At the r2SCAN+rVV10 level, the etch reaction InF3(s) + HCOOH(g) → InF2(HCOO)(g) + HF(g) of InF$_3$(s) in R-3c shows an energy change of the overall reaction per etched atom of 3.02 eV.
According to HSE06-D3(BJ)//r2SCAN+rVV10, the reaction Li* + F* + 2 NH3(g) → Li vacancy + LiF(NH3)2(g) at a top Li atom (originally bonded to 5 F) on (100) facet of LiF (1.18 nm² cell) (remark: not checked against measurements) has an energy change of the overall reaction per etched atom of 2.57 eV.
According to ωB97M-V//r2SCAN+rVV10, the etch reaction LaF3(s) + 2 CO(g) → LaF3(CO)2(g) of LaF$_3$(s) in P-3c1 (remark: only r2SCAN+rVV10 has a lab check's verdict) has an energy change of the overall reaction per etched atom of 4.12 eV.
According to ωB97M-V//r2SCAN+rVV10, the etch reaction AlF3(s) + 2 NMe3(g) → AlF3(NMe3)2(g) of AlF$_3$(s) in R-3c (remark: only r2SCAN+rVV10 has a lab check's verdict) has an energy change of the overall reaction per etched atom of 0.14 eV.
At the HSE06-D3(BJ)//r2SCAN+rVV10 level, the reaction Ga* + 3 Htfac(g) → Ga vacancy holding 3 H + Ga(tfac)3(g) (tfac = trifluoroacetylacetonate) at a top Ga atom (originally bonded to 3 O) on Ga$_2$O$_3$(010) (β phase, bare surface) (1.37 nm² cell) (remark: r2SCAN+rVV10 missed its lab check on which materials etch; the surface is metastable, as it has a lower form) shows an energy change of the overall reaction per etched atom of -3.91 eV.
At the RPBE//r2SCAN+rVV10 level, the reaction In* + 3 F* + 2 HCOOH(g) → In vacancy + InF(HCOO)2(g) + 2 HF(g) at a top In atom (originally bonded to 3 O and 3 F) on fluorinated bixbyite In2O3(111), with 3.4 F per nm² (1.78 nm² cell) (remark: r2SCAN+rVV10 missed its lab check on which materials etch) shows an energy change of the overall reaction per etched atom of 3.18 eV.
At the RPBE//r2SCAN+rVV10 level, the etch reaction NiCl2(s) + N2H4(g) → NiCl2(N2H4)(g) of NiCl$_2$(s) in R-3m (remark: only r2SCAN+rVV10 has a lab check's verdict) shows an energy change of the overall reaction per etched atom of 0.01 eV.
At the r2SCAN+rVV10 level, the reaction Pb* + 2 F* + Sn(acac)2(g) → Pb vacancy + PbF(acac)(g) + SnF(acac)(g) at a top Pb atom (originally bonded to 7 F) on β-PbF2(111) (1.35 nm² cell) (remark: this method missed its lab check on which materials etch; the vacancy's form may be peculiar to r2SCAN+rVV10) shows an energy change of the overall reaction per etched atom of 2.22 eV.